{"compound": "hafnon (hafnium orthosilicate)", "system": "Va_Hf-Va_O associate, charge state 0", "method": "DFT (r2SCAN)", "remark": "such values missed their lab check", "initial-state O 1s binding-energy shift from the perfect crystal (one atom 2.3 Å from the defect's centre) [eV]": -0.65, "initial-state O 1s binding-energy shift from the perfect crystal (one atom 2.4 Å from the defect's centre, the lower in value of 2 sorts there) [eV]": -1.52, "initial-state O 1s binding-energy shift from the perfect crystal (one atom 2.4 Å from the defect's centre, the higher in value of 2 sorts there) [eV]": 2.01, "initial-state O 1s binding-energy shift from the perfect crystal (one atom 2.5 Å from the defect's centre, the lower in value of 2 sorts there) [eV]": -1.36, "initial-state O 1s binding-energy shift from the perfect crystal (one atom 2.5 Å from the defect's centre, the higher in value of 2 sorts there) [eV]": -0.92, "initial-state Si 2p binding-energy shift from the perfect crystal (one atom 2.9 Å from the defect's centre) [eV]": -0.64}
{"compound": "amorphous GeO2", "system": "one Ar atom, at one cell's bottleneck, in a ring of 7 Ge and 7 O atoms, centred 2.11 Å from the nearest atom of the undisturbed glass, closest contact Ar to O 2.73 Å", "method": "r²SCAN+rVV10", "remark": "a learned potential made the glass", "length of the hop over the barrier [Å]": 7.3, "largest net move of an atom of the glass in the hop over the barrier [Å]": 0.5, "barrier of that single hop from its shallower side (at coarser settings) [eV]": 0.77, "barrier of that single hop from its deeper side (at coarser settings) [eV]": 0.85}
{"compound": "bare Mo(110)", "system": "band of the rock of CH3 bonded to Si (mixed with the rock of CH3 bonded to Mo and Si; the lower in wavenumber of 2 such; one mode per cell) at the reacting site before the step F* + SiMe3* → SiMe3F (earlier: SiMe3F dissociates at its bond to F), 1.1 nm² cell", "method": "r²SCAN+rVV10", "share of the named motion in the band [%]": 64}
{"compound": "amorphous Ga2O3", "system": "Ga atom (neighbours O at 1.85, 1.87, 1.92, 2.01 and 2.04 Å; nearest metal Ga at 2.78 Å), defect-free, quenched sample 6", "method": "DFT (r2SCAN)", "remark": "not checked against measurements; a learned potential made the glass", "initial-state Ga 1s binding-energy shift (relative to its element's mean in the defect-free film) [eV]": -0.29}